DFT results

According to transition-state theory on ωB97M-V//r2SCAN+rVV10 with a CCSD(T) cluster correction, the etch step (*Si)3SiF + HCl(g) → (*Si)2SiClF + *SiH (HCl breaking the Si-Si back bond) on Si(111):H with one H per top Si (cell area 1.15 nm²) (remark: r2SCAN+rVV10 missed its lab check on barriers) has a log10 of the pseudo-first-order rate constant in s⁻¹ per free site, from the gas at 1 Torr and 25 °C of -28.3, a log10 of the pseudo-first-order rate constant in s⁻¹ per free site, from the gas at 1 Torr and 250 °C of -14.9, a log10 of the pseudo-first-order rate constant in s⁻¹ per free site, from the gas at 1 Torr and 600 °C of -7.6, a log10 of the first-order rate constant in s⁻¹ for reaction of the adsorbed reactant at 25 °C of -22.1 and a log10 of the first-order rate constant in s⁻¹ for reaction of the adsorbed reactant at 250 °C of -7.5. At the ωB97M-V//r2SCAN+rVV10 with a CCSD(T) cluster correction level, the reaction O-Mo(NMe2)3* → O-Mo(NMe2)(NMeCH2)* + HNMe2 (hydrogen transfer between ligands; following O-H* + Mo(NMe2)4 → O-Mo(NMe2)3* + HNMe2; the grafted Mo is bonded to one O of the surface) on alpha-cristobalite SiO2 (101) surface, single silanol coverage 4.9 /nm² (surface supercell of 1.63 nm²) (remark: not checked against measurements; a spin crossing wasn't calculated) shows an energy barrier of 1.51 eV, a reverse barrier from the adsorbed products of 1.19 eV and an effective energy barrier including the desorption step (largest climb from any state to any later state) of 1.51 eV.